Calculated properties

BLYP predicts that HfPZnZr₂ [Cmc2₁] (remark: doubtful: it includes the strain energy of another functional's geometry) has a ΔH_mix relative to Zr₃ZnP (Cmcm) and Hf₃ZnP (Cmcm) of -2.253 meV atom⁻¹.